With r2SCAN+rVV10, we obtain for a surface Ti atom (bonded to 5 N, and to Cl of the adsorbate; 0.1 Å below the adsorbate-free surface's top heavy atom; one of 3 alike) beside reacted SiHCl3 (split into Cl2HSi (on Ti) and Cl (on Ti)) on TiN(100) (clean surface) (coverage 0.86 per nm²) (remark: other products may be lower) a shortest bond length Ti-N of 2.06 Å, a longest bond length Ti-N of 2.12 Å and a bond length Ti-Cl (to the adsorbate) of 2.68 Å.